Calculated properties

| Formula | Symmetry | System | experiment | Functional | Compression modulus [GPa] |
|---|---|---|---|---|---|
| IrSi | P213 | - | - | DFT (r2SCAN) | 271 |
| Ta3W | P4/nmm, #129 | - | - | DFT (r2SCAN) | 225 |
| WFePt2 | I4/mmm, #139 | - | - | DFT (r2SCAN) | 264 |
| Mn2InC | P6_3/mmc, #194 | - | - | DFT (r2SCAN) | 136 |
| TlCd5O(OH)6F5 | Pm, #6 | - | - | r2SCAN+rVV10 | 94 |
| spinel Dy2MgS4 | - | - | - | DFT (r2SCAN) | 68 |
| Y3FeC4 | Immm, #71 | - | - | DFT (r2SCAN) | 129 |
| MnAl2VS5 | Pm, #6 | - | - | DFT (r2SCAN) | 32 |
| SrBiCrTcO6 | R3 | - | - | DFT (r2SCAN) | 156 |
| TlCuFe2Se2S2 | I-4m2, #119 | - | - | DFT (r2SCAN) | 54 |
| CaF2 | Fm-3m | - | bulk modulus = 84.5 GPa (adiabatic) | DFT (r2SCAN) | 90 |
| Ti4VCo2B12 | Immm, #71 | - | - | DFT (r2SCAN) | 276 |
| Ti2Co3CuGa2 | Pn-3m, #224 | - | - | DFT (r2SCAN) | 162 |
| AgNbO3 | R-3, #148 | - | - | DFT (r2SCAN) | 108 |
| Fe3BeSi2 | P-3m1, #164 | - | - | DFT-PBEsol | 252 |
| Fe5In3O12 | P6_3/mmc, #194 | - | - | r2SCAN+U | 190 |
| Mn7Se8 | C2/m | - | - | DFT (r2SCAN) | 55 |
| ordered Mg0.8Cd0.2S | I-4m2, #119 | - | - | DFT (r2SCAN) | 60 |
| Co12Rh3Pt | R3m | - | - | DFT (r2SCAN) | 217 |
| Co2O3 | C2/m, #12 | - | - | DFT (r2SCAN) | 175 |
| CuCoO2 | P-1, #2 | - | - | r2SCAN+U | 95 |
| Ta2VNi6Ga3 | I4/mmm, #139 | - | - | DFT (r2SCAN) | 211 |
| LaCoC | P4_2/mmc, #131 | - | - | DFT-PBEsol | 132 |
| CoMoN2 | P6_3/mmc, #194 | spin polarisation off | - | DFT (r2SCAN) | 344 |